trigonal Li$_{2}$SrO$_{2}$ (space group P$\bar{3}$m1, no. 164) by r2SCAN => modulus of elasticity in shear 54 GPa, Young modulus 133 GPa
trigonal Bi$_{2}$Br$_{3}$Cl$_{3}$ (space group P3, no. 143) by HSE06+D3 => net magnetization 0.0 Bohr magnetons per atom
HF with trifluoroacetic acid, 260 °C, 10000 Pa by our DFT code (PBE-D3) (remark: the pressure is the additive's, beside 1,000 Pa of HF) => E$_{TS}$ with helper on nitride -0.64 eV, additive's share of the nitride etching rate 0.90, transition-state energy E$_{TS}$ for the additive-assisted reaction on oxide 0.03 eV, log10 of the nitride etch rate in nm/min 0.53, common logarithm of the selectivity for the nitride 3.83
silicon grown at 1200 °C under a hydrogen partial pressure of 10^−6 bar with boron and tin concentrations of 10^17.5 and 10^20 cm⁻³ respectively by VASP (PBEsol) => common logarithm of the number of holes per cubic centimeter 17.47, acceptor energy level 0.0263 eV, log₁₀(compensating charge density/cm⁻³) 12.99, μ − μ$_{sat}$ -0.153 eV
rhombohedral PbZnF$_{6}$ (space group R$\bar{3}$, no. 148) by r²SCAN+rVV10 => electron effective mass m* 0.65 m_0
Si–O–Si(O)(O) dimer capped with fluorine on the left and hydrogen on the right, at a strain of −1% by PBE => ΔE(strain + steric) 0.37 eV per dimer, IE 5.24 eV
monoclinic Gd$_{3}$Pd$_{7}$P$_{4}$ (space group C2/m, no. 12) by r2SCAN (remark: the magnetic order is undecided) => max. atomic moment 7.04 Bohr magnetons, net magnetization 0.00 T, absolute DOS spin polarization at E$_{F}$ 0.0 %, energy by which FM order is favored over the best competing order -3 meV per magnetic atom
10^19.95 cm⁻³ Na-doped SnS from growth at 700 °C and anion share 1 by our DFT code (r²SCAN) => common logarithm of the number of holes per cubic centimeter 20.44, log₁₀(compensating charge density/cm⁻³) 15.59, μ − μ$_{sat}$ -0.274 eV
GaSb with 20% AlSb, doped with 10^19.87 cm⁻³ Be, grown at 700 °C with anion share 0.92 and 10^−3 bar of hydrogen, annealed at 350 °C by HSE (33% exact exchange) defect energies in mass action => common logarithm of the number of holes per cubic centimeter 19.87, log₁₀(solubility/cm⁻³) 20.09, μ − μ$_{sat}$ -0.106 eV
monoclinic CdGa$_{5}$Te$_{6}$ (space group Cm, no. 8) by r2SCAN => theoretical density 5.32 g/cm3, cohesive energy (E$_{coh}$) 2.79 eV/atom, DOS at the Fermi level 0.272 per eV per atom
tetragonal RbCoO$_{2}$ (space group I$\bar{4}$2d, no. 122), neutral oxygen vacancy, O-rich by r²SCAN+U => energy of formation 2.5 eV
rhombohedral ThFeH$_{6}$ (space group R$\bar{3}$m, no. 166) by r2SCAN => volume 8 Å^3/atom